r2SCAN meta-GGA predicts that an O vacancy in amorphous Ga-Zn oxide (Ga:Zn = 5:1) (mean over O sites bonded to 1 Ga + 2 Zn) (remark: a learned potential made the glass; not checked against measurements) has an energy relative to the average O site (charge +2) of -0.41 eV.
r2SCAN meta-GGA predicts that interstitial H in amorphous InGaZnO4 (mean over O sites bonded to 1 In + 2 Zn) (remark: a learned potential made the glass; not checked against measurements) has an energy relative to the average O site (charge +1) of -0.44 eV.
r2SCAN meta-GGA gives interstitial H in a non-crystalline In-Ga-Zn mixed oxide (In:Ga:Zn = 2:2:1 by moles of metal) (mean over O sites bonded to 2 In + 1 Ga + 1 Zn) (remark: a learned potential made the glass; not checked against measurements) an energy relative to the average O site (charge +1) of 0.11 eV.
r2SCAN meta-GGA gives interstitial H in amorphous In-Ga-Zn oxide (In:Ga:Zn = 2:3:1) (mean over O sites bonded to 2 In + 2 Zn) (remark: a learned potential made the glass; not checked against measurements) an energy relative to the average O site (charge +1) of -0.18 eV.
r2SCAN meta-GGA gives oxygen vacancy (V_O) in amorphous indium gallium zinc oxide with In:Ga:Zn = 1:1:4 (mean over O sites bonded to 2 In + 2 Zn) (remark: a learned potential made the glass; not checked against measurements) an energy relative to the average O site (charge +2) of -0.07 eV.
r2SCAN meta-GGA predicts that interstitial H in amorphous In-Zn oxide (In:Zn = 1:1) (mean over O sites bonded to 2 In + 2 Zn) (remark: a learned potential made the glass; not checked against measurements) has an energy relative to the average O site (charge +1) of 0.04 eV.
r2SCAN meta-GGA gives oxygen vacancy (V_O) in amorphous indium gallium oxide with In:Ga = 1:2 (mean over O sites bonded to 1 In + 3 Ga) (remark: a learned potential made the glass; not checked against measurements) an energy relative to the average O site (charge +2) of -0.28 eV.
r2SCAN meta-GGA predicts that oxygen vacancy (V_O) in amorphous indium gallium zinc oxide with In:Ga:Zn = 1:1:2 (mean over O sites bonded to 1 In + 1 Ga + 2 Zn) (remark: a learned potential made the glass; not checked against measurements) has an energy relative to the average O site (charge +2) of -0.02 eV.
r2SCAN meta-GGA predicts that amorphous indium gallium oxide (In:Ga = 1:5 in atomic ratio) with interstitial hydrogen (mean over O sites bonded to 2 In + 1 Ga) (remark: a learned potential made the glass; not checked against measurements) has an energy relative to the average O site (charge +1) of -0.14 eV.
r2SCAN meta-GGA gives interstitial H in a non-crystalline In-Ga-Zn mixed oxide (In:Ga:Zn = 4:2:3 by moles of metal) (mean over O sites bonded to 3 In + 1 Zn) (remark: a learned potential made the glass; not checked against measurements) an energy relative to the average O site (charge +1) of 0.05 eV.
r2SCAN meta-GGA gives oxygen vacancy (V_O) in amorphous indium gallium oxide with In:Ga = 2:1 (mean over O sites bonded to 1 In + 2 Ga) (remark: a learned potential made the glass; not checked against measurements) an energy relative to the average O site (charge +2) of -0.02 eV.
r2SCAN meta-GGA gives an O vacancy in amorphous In-Ga-Zn oxide (In:Ga:Zn = 3:2:1) (mean over O sites bonded to 2 Ga + 1 Zn) (remark: a learned potential made the glass; not checked against measurements) an energy relative to the average O site (charge +2) of 0.25 eV.